Formula  Symmetry  System  Theory  Remark  Result
stannite Cu2ZnGeSe4  -  Pt incorporated on the Zn sublattice, 1 in 4  r2SCAN+D3(BJ)-ATM  -  calculated gap between filled and empty levels 0.000 eV
Ga6Al2NP7  R3m, No. 160  Te incorporated on the P sublattice (site 3 of 7), 1 in 21  PET-OMAD-S (machine-learned potential)  -  substitution energy 0.6 eV
Cs5AuAs2  R-3m, No. 166  -  DFT-PBEsol  -  bulk modulus 17 GPa
Ag2CuAl4  R3m, No. 160  -  r2SCAN+rVV10  -  density of states within about 0.4 eV of the Fermi level 0.314 states/eV per atom
Hf3Cr2Mn7  C2/m, No. 12  -  BEEF-vdW  -  density of states within about 0.4 eV of the Fermi level 1.249 states/eV per atom; spin polarisation near the Fermi level 13.91 %; largest spin moment on one atom 0.739 μB
Fe4Rh5Cu(1 0 1) slab  P4/mmm, No. 123  8.8 Å film  DFT-HSE06  -  net moment 1.9 μB/atom
V3CrAl5  Imm2, No. 44  -  DFT-PBEsol  doubtful: the cell and its end members may not have kept one structure  energy of mixing from V4Al5 and Cr4Al5 in the I4/mmm structure 8.473 meV/atom
Ta2Mo2CN(11-20) slab  P-3m1, No. 164  9.3 Å film  optB88-vdW  -  density of states within about 0.2 eV of the Fermi level 0.607 states/eV per atom
Ti3WSi8  C222  -  HSE12s+SOC  -  density of states within about 0.4 eV of the Fermi level 0.273 states/eV per atom
Ti3Rh6Sn2Ge  Immm, No. 71  -  DFT-PBEsol  -  bulk modulus 209 GPa
WSTe  Pmma  sheet, 1 layer  HSE06+D3  -  electron affinity 3.5 eV
Ba2InO3Br(1 0 0) slab  P4/nmm, No. 129  8.5 Å film  DFT-HSE06  -  mean distance to the nearest neighbour 2.408 Å; distance between the film's outermost nuclei 7.216 Å; shortest distance between two atoms 2.036 Å
Cu2SiS2Se(0 1 0) slab  Imm2, No. 44  11.0 Å film  vdW-DF-cx  doubtful: it includes the strain energy of another functional's geometry  surface energy 0.6 J/m2
CsKMg2Sb2  P4mm, No. 99  -  PET-MAD-S 1.6 (machine-learned potential)  -  volume 35 Å³/atom
Ti2AlC(11-20) slab  R3m, No. 160  7.6 Å film  DFT-r2SCAN  -  mean distance to the nearest neighbour 2.208 Å; distance between the film's outermost nuclei 6.031 Å; shortest distance between two atoms 1.988 Å
Ti3Pd2PtGe2Si  Amm2, No. 38  -  DFT-HSE06  doubtful: it includes the strain energy of another functional's geometry  energy of mixing from Ti3Pd3Ge2Si and Ti3Pt3Ge2Si in the P-62m structure -3.908 meV/atom